Within DFT (LDA), a (001) slab of TaZr2C2N (space group I4/mmm) (13.7 Å film) is found to have a WF of 3.1 eV.